Simulation summary

[MACE-MPA-0 (machine-learned potential)] TaWMo2P4 [Pmm2]: lowest optical-branch frequency at the BZ center (negative for an imaginary mode) = 81.35 1/cm
[r²SCAN+rVV10] tetragonal CuSe [No. 129], +1.6% [110] uniaxial strain, lateral dimensions fixed: lowest optical-branch frequency at the BZ center (negative for an imaginary mode) = 100.2 1/cm
[DFT (PBE)] cubic CuAu3 [No. 221], biaxially strained by +1.5% in the (001) plane, cell otherwise fixed: lowest optical-branch frequency at the BZ center (negative for an imaginary mode) = 69.30 1/cm
[DFT (PBE)] orthorhombic InSc2BN4 [No. 65]: lowest optical-branch frequency at the BZ center (negative for an imaginary mode) = -628.7 1/cm
[DFT (r2SCAN)] rhombohedral TiSiC2 [No. 160], -2% (0001) biaxial strain: lowest optical-branch frequency at the BZ center (negative for an imaginary mode) = 169.9 1/cm, direction-averaged optical dielectric constant = 11.79, direction-averaged n(0) = 3.433
[DFT (PBE)] CsCl-type AlRu, -1.5% (001) biaxial strain: lowest optical-branch frequency at the BZ center (negative for an imaginary mode) = 318.6 1/cm
[DFT (PBEsol)] ZrNCl, 2D slab, -1.2% in-plane biaxial strain: lowest optical-branch frequency at the BZ center (negative for an imaginary mode) = 66.11 1/cm
[PET-MAD-S 1.6 (machine-learned potential)] trigonal MoW2HfN4 [No. 164]: lowest optical-branch frequency at the BZ center (negative for an imaginary mode) = 93.88 1/cm
[DFT (PBEsol)] half-Heusler NiMnSb: lowest optical-branch frequency at the BZ center (negative for an imaginary mode) = 182.2 1/cm
[MACE-MPA-0 (machine-learned potential)] rhombohedral Ge2Si3C3Sn2 [No. 160]: lowest optical-branch frequency at the BZ center (negative for an imaginary mode) = 25.74 1/cm
[GFN1-xTB (tight binding)] trigonal Al2GaIn3P6 [No. 156]: lowest optical-branch frequency at the BZ center (negative for an imaginary mode) = 34.38 1/cm
[PBE+D3(BJ)] trigonal ordered WS1.75Se0.25 [No. 156], +2.4% (0001) biaxial strain: lowest optical-branch frequency at the BZ center (negative for an imaginary mode) = 18.51 1/cm
[DFT (PBE)] trigonal ordered Cd0.5Hg0.5Te [No. 156], pressurized to 1 GPa: lowest optical-branch frequency at the BZ center (negative for an imaginary mode) = 23.05 1/cm
[PBE+D3(BJ)] trigonal GaBP2 [No. 156], -1.6% (0001) biaxial strain: lowest optical-branch frequency at the BZ center (negative for an imaginary mode) = 107.7 1/cm
[DFT (LDA)] α-InCuSe2, pressurized to 2 GPa: lowest optical-branch frequency at the BZ center (negative for an imaginary mode) = 53.98 1/cm
[DFT (PBEsol)] hexagonal HgCaOS [No. 186], +1.6% (0001) biaxial strain: lowest optical-branch frequency at the BZ center (negative for an imaginary mode) = 22.62 1/cm
[DFT (PBE)] trigonal Mg2HgSTe2 [No. 156]: lowest optical-branch frequency at the BZ center (negative for an imaginary mode) = 26.11 1/cm
[SevenNet-l3i5 (machine-learned potential)] rhombohedral BiBa6Na2SbO12 [No. 148]: lowest optical-branch frequency at the BZ center (negative for an imaginary mode) = 72.95 1/cm
[DFT (LDA)] TaTe2, 2D slab, +1.5% in-plane biaxial strain: lowest optical-branch frequency at the BZ center (negative for an imaginary mode) = 96.69 1/cm
[PBE+D3(BJ)] 1T-PtSe2 [No. 164], uniaxial strain ε = -2.4% along [1-100]: lowest optical-branch frequency at the BZ center (negative for an imaginary mode) = 156.5 1/cm
[DFT (r2SCAN)] C40 CrSi2 [No. 180], pressurized to 1.5 GPa: lowest optical-branch frequency at the BZ center (negative for an imaginary mode) = 211.3 1/cm
[DFT (r2SCAN)] SrGaSnH [P3m1]: lowest optical-branch frequency at the BZ center (negative for an imaginary mode) = 102.7 1/cm
[SevenNet-0 (machine-learned potential)] Fe3Co3Pb2C2 [Pmmm]: lowest optical-branch frequency at the BZ center (negative for an imaginary mode) = 55.48 1/cm
[optB88-vdW] orthorhombic GaIn2Sb3 [No. 44]: lowest optical-branch frequency at the BZ center (negative for an imaginary mode) = 31.35 1/cm
[DFT (PBE)] trigonal Al2GaAs3 [No. 156], at the lattice parameters of GaAl2P3: lowest optical-branch frequency at the BZ center (negative for an imaginary mode) = 49.00 1/cm, direction-averaged optical dielectric constant = 9.915, direction-averaged n(0) = 3.149
[PET-MAD-S 1.6+D3(BJ) (machine-learned potential)] orthorhombic Cd3HgS2Se2 [No. 25]: lowest optical-branch frequency at the BZ center (negative for an imaginary mode) = 22.20 1/cm
[PET-OMat-S (machine-learned potential)] ZnTi2P2Cl2 [Cm]: lowest optical-branch frequency at the BZ center (negative for an imaginary mode) = 80.24 1/cm
[PET-OMAD-S (machine-learned potential)] Sc4AlGaN6 [C2]: lowest optical-branch frequency at the BZ center (negative for an imaginary mode) = 148.4 1/cm
[DFT (PBE)] ZrN [P63/mmc], -1.5% biaxial strain in the (0001) plane, other dimensions held: lowest optical-branch frequency at the BZ center (negative for an imaginary mode) = 180.6 1/cm
[PET-OMat-S (machine-learned potential)] monoclinic NiCo3GeSi3 [No. 6]: lowest optical-branch frequency at the BZ center (negative for an imaginary mode) = 142.0 1/cm
[AM05] orthorhombic HfSi [No. 65]: lowest optical-branch frequency at the BZ center (negative for an imaginary mode) = 100.9 1/cm
[MACE-MPA-0 (machine-learned potential)] NbTaN2 [P-6m2]: lowest optical-branch frequency at the BZ center (negative for an imaginary mode) = 145.7 1/cm